Computed values

At the HSEsol level, LaLuAg2Cu2Zn6 (#44) shows a computed band gap of 0.00 eV.
At the HSE06 hybrid DFT level, Zn6PbS6Se (#160) shows a computed band gap of 0.67 eV.
At the LAK level, Ti4NiPd (#65) (at the lattice parameters of Ti4PdAu) shows a computed band gap of 0.00 eV.
According to PBE0, RbKZn2Sb2 (P-3m1) has a computed band gap of 1.90 eV.
At the DFT (PBEsol) level, HgCd3STe3 (#38) shows a computed band gap of 0.00 eV.
At the LAK level, Ru2As3Bi (#6) shows a computed band gap of 0.22 eV.
According to HSE06 hybrid DFT, Hg3Zn5S5Se3 (#156) (ε_biax = +2.4% in the (0001) plane) has a computed band gap of 0.87 eV.
According to BLYP, Nb6NiGa (#200) has a computed band gap of 0.00 eV.
At the HSE12 level, IrSn2 (#140) shows a computed band gap of 0.00 eV. As measured, IrSn2 (Fm-3m) has a band gap of 0 eV (a metal, no gap).
According to HSE06 hybrid DFT, Hf2TiNbN4 (#10) has a computed band gap of 0.00 eV.
At the HISS level, Ga3AlN3As (#8) (remark: doubtful) shows a computed band gap of 0.62 eV.
At the HSE06 hybrid DFT level, MgCaScIn (#216) shows a computed band gap of 0.00 eV.